Calculated properties

Crystal & Symmetry & System & Theory & Result \\
\hline
Ge$_3$O$_8$Pb & Immm, no. 71 & Sb$_{\mathrm{Ge}}$ (site 2 of 2), sublattice concentration 1/6 & PBEsol & a-axis length 6.169 angstrom; lattice constant b 6.494 angstrom; c-axis lattice parameter 6.668 angstrom; ⟨d⟩ from the doped site to its 6 NNs 2.015 angstrom; change in average atomic volume 5.228 % \\
cobalt nickel silicide (CoNi$_2$Si$_6$) & Immm, no. 71 & - & r2SCAN & electronic DOS in a window of about ±0.4 eV centered on the Fermi energy 0.139 states/eV per atom \\
palladium selenide (Pd$_4$Se) & P$\bar{4}$2$_1$c, no. 114 & (001) slab, t$_{film}$ = 11.3 Å & r2SCAN & electronic DOS in a window of about ±0.2 eV centered on the Fermi energy 0.606 states/eV per atom \\
reidite (ZrSiO4) & I41/a & (001) surface, 5.2 Å film & HSE06@PBE & conduction band minimum below the vacuum level 2.40 eV \\